rutile-type RuO2, +1% uniaxial strain along [001], other dimensions held / PET-MAD-S 1.6 (machine-learned potential) / softest optical mode frequency at q = 0 (negative if unstable): 178.8 cm⁻¹
multilayer Ti3C2 MXene, at 8 GPa / GGA-PBE (remark: doubtful) / DOS within ~0.2 eV of EF: 0.277 states/eV per atom
half-Heusler MgCuBi (No. 216), +1.5% biaxial strain in the (110) plane / GGA-PBEsol / softest optical mode frequency at q = 0 (negative if unstable): 133.3 cm⁻¹
Nb3V2N5 (No. 38), +2% biaxial strain in the (100) plane, other dimensions held / GGA-PBEsol / mean nearest-neighbour distance: 2.159 Å / minimum first-shell distance around Nb: 2.198 Å / distance from niobium to the furthest atom in its first coordination sphere: 2.210 Å